Simulation summary

When a shorted capacitor of wurtzite Al0.67Sc0.33N (0001) between Mo(110) electrodes (8 cation planes thick, ordered alloy with zigzag chains of the rarer cation, bcc Mo strained to fit the film, abrupt single-domain model, with Al in place of all the outermost cations at its top interface, polarized toward the top interface, planes counted from the interface that the polarization points away from) is calculated with r2SCAN+rVV10 (remark: not checked against measurements), the local density of states at the Fermi energy in cation plane 7 is 0.012 per eV per cation and the local density of states at the Fermi energy in cation plane 8 is 0.026 per eV per cation.

We ran r2SCAN+rVV10 on an MFM capacitor of wurtzite-structure Al₀.₆₇Sc₀.₃₃N (0001) on Mo(110) and under W(110), with the electrodes shorted (8 cation planes thick, ordered alloy with zigzag chains of the rarer cation, bcc Mo and bcc W strained to fit the film, abrupt single-domain model, polarized toward the top interface, planes counted from the interface that the polarization points away from) (remark: not checked against measurements) and found that its local density of states at the Fermi energy in cation plane 7 is 0.0093 per eV per cation and its local density of states at the Fermi energy in cation plane 8 is 0.041 per eV per cation.

We ran r2SCAN+rVV10 on tetragonal (P4mm) BaTiO₃(001) sandwiched between short-circuited Pt(001) electrodes (17 cation planes thick, ending in BaO, fcc Pt strained to fit the film, abrupt single-domain model, with La in place of all the outermost cations at its top interface, polarized away from the top interface, planes counted from the interface that the polarization points away from) (remark: not checked against measurements) and found that its local density of states at the Fermi energy in cation plane 7 is 2.2e-06 per eV per cation, its local density of states at the Fermi energy in cation plane 8 is 3.8e-06 per eV per cation, its local density of states at the Fermi energy in cation plane 9 is 1.7e-07 per eV per cation, its local density of states at the Fermi energy in cation plane 10 is 3.5e-06 per eV per cation, its local density of states at the Fermi energy in cation plane 11 is 1.1e-07 per eV per cation and its local density of states at the Fermi energy in cation plane 12 is 4.7e-05 per eV per cation.

When a shorted capacitor of wurtzite Al0.67Sc0.33N (0001) on Pt(111) and under Nb-ended NbN(111) (8 cation planes thick, ordered alloy with zigzag chains of the rarer cation, fcc Pt and rock-salt NbN strained to fit the film, abrupt single-domain model, polarized away from the top interface, planes counted from the interface that the polarization points away from) is calculated with r2SCAN+rVV10 (remark: not checked against measurements; the top electrode is strained by up to 5.0%), the local density of states at the Fermi energy in cation plane 7 is 0.0091 per eV per cation and the local density of states at the Fermi energy in cation plane 8 is 0.018 per eV per cation.

When a wurtzite-phase Al₀.₆₇Sc₀.₃₃N(0001) layer between two iridium (111) contacts held at the same potential (8 cation planes thick, ordered alloy with zigzag chains of the rarer cation, fcc Ir strained to fit the film, abrupt single-domain model, polarized from bottom to top, with one N moved from the film's outermost layer into the electrode at the top interface, one per 55 Å², neutral cell, planes counted from the interface that the polarization points away from) is calculated with r2SCAN+rVV10 (remark: not checked against measurements), the local density of states at the Fermi energy in cation plane 7 is 0.0075 per eV per cation and the local density of states at the Fermi energy in cation plane 8 is 0.037 per eV per cation.

When a shorted capacitor of wurtzite Al0.67Sc0.33N (0001) between Ru(0001) electrodes (10 cation planes thick, ordered alloy with zigzag chains of the rarer cation, hcp Ru strained to fit the film, abrupt single-domain model, planes counted from the interface that the polarization points away from) is calculated with r2SCAN+rVV10 (remark: not checked against measurements), the local density of states at the Fermi energy in cation plane 7 is 0.00032 per eV per cation, the local density of states at the Fermi energy in cation plane 8 is 0.0012 per eV per cation, the local density of states at the Fermi energy in cation plane 9 is 0.013 per eV per cation and the local density of states at the Fermi energy in cation plane 10 is 0.050 per eV per cation.

When a BaTiO₃(001) thin-film capacitor (polar tetragonal P4mm phase) with O-terminated RuO₂(110) electrodes at zero bias (short circuit) (11 cation planes thick, ending in BaO, rutile RuO2 strained to fit the film, single domain, polarity named as it started, planes counted from the interface that the polarization points away from) is calculated with r2SCAN+rVV10 (remark: not checked against measurements; the film didn't stay uniform, so its phase and any polarization are only the starting ones; an interface reacted), the local density of states at the Fermi energy in cation plane 7 is 1.5e-06 per eV per cation, the local density of states at the Fermi energy in cation plane 8 is 0.00014 per eV per cation, the local density of states at the Fermi energy in cation plane 9 is 0.00010 per eV per cation, the local density of states at the Fermi energy in cation plane 10 is 0.0030 per eV per cation and the local density of states at the Fermi energy in cation plane 11 is 0.014 per eV per cation.

We ran r2SCAN+rVV10 on a shorted FeCAP made of (001)-oriented Pca21 ZrO₂ and Hf(0001) electrodes (8 cation planes thick, hcp Hf strained to fit the film, abrupt single-domain model, polarization counted from cubic fluorite, planes counted from the interface that the polarization points away from) (remark: not checked against measurements) and found that its local density of states at the Fermi energy in cation plane 7 is 0.079 per eV per cation and its local density of states at the Fermi energy in cation plane 8 is 0.31 per eV per cation.

We ran r2SCAN+rVV10 on a shorted FeCAP made of (001)-oriented Pca21 ZrO₂ and Al(110) electrodes (8 cation planes thick, fcc Al strained to fit the film, abrupt single-domain model, polarization counted from cubic fluorite, polarized from bottom to top, with one O moved from the film's outermost layer into the electrode at the top interface, one per 80 Å², neutral cell, planes counted from the interface that the polarization points away from) (remark: not checked against measurements; the electrode is strained by up to 6.5%; an electrode reconstructed) and found that its local density of states at the Fermi energy in cation plane 7 is 0.031 per eV per cation and its local density of states at the Fermi energy in cation plane 8 is 0.16 per eV per cation.

We ran r2SCAN+rVV10 on the short-circuited Zr/wz-Ga₀.₆₇Sc₀.₃₃N/Zr heterostructure with all layers (0001)-oriented (8 cation planes thick, ordered alloy with zigzag chains of the rarer cation, hcp Zr strained to fit the film, single domain, planes counted from the interface that the polarization points away from) (remark: not checked against measurements; an interface reacted) and found that its local density of states at the Fermi energy in cation plane 7 is 0.096 per eV per cation and its local density of states at the Fermi energy in cation plane 8 is 0.33 per eV per cation.

When a polar orthorhombic Hf₀.₅Zr₀.₅O₂(001) thin film (space group Pca2_1) with nickel (001) top and bottom electrodes shorted together (10 cation planes thick, ordered alloy, fcc Ni strained to fit the film, abrupt single-domain model, polarization counted from cubic fluorite, planes counted from the interface that the polarization points away from) is calculated with r2SCAN+rVV10 (remark: not checked against measurements), the local density of states at the Fermi energy in cation plane 7 is 2.6e-05 per eV per cation, the local density of states at the Fermi energy in cation plane 8 is 0.00037 per eV per cation, the local density of states at the Fermi energy in cation plane 9 is 0.0042 per eV per cation and the local density of states at the Fermi energy in cation plane 10 is 0.070 per eV per cation.

When a shorted capacitor of wurtzite Ga0.67Sc0.33N (0001) between N-ended ZrN(111) electrodes (8 cation planes thick, ordered alloy with zigzag chains of the rarer cation, rock-salt ZrN strained to fit the film, abrupt single-domain model, planes counted from the interface that the polarization points away from) is calculated with r2SCAN+rVV10 (remark: not checked against measurements; an electrode reconstructed), the local density of states at the Fermi energy in cation plane 7 is 0.00068 per eV per cation and the local density of states at the Fermi energy in cation plane 8 is 0.0032 per eV per cation.

We ran r2SCAN+rVV10 on a short-circuited TaN(111)/Hf₀.₅Zr₀.₅O₂(001)/TaN(111) capacitor with a polar Pca2_1 film and Ta-terminated electrodes (8 cation planes thick, ordered alloy, rock-salt TaN strained to fit the film, abrupt single-domain model, polarization counted from cubic fluorite, with 1/2 N added for each outermost cation at its top interface, polarized away from the top interface, planes counted from the interface that the polarization points away from) (remark: not checked against measurements; an electrode reconstructed) and found that its local density of states at the Fermi energy in cation plane 7 is 0.0074 per eV per cation and its local density of states at the Fermi energy in cation plane 8 is 0.17 per eV per cation.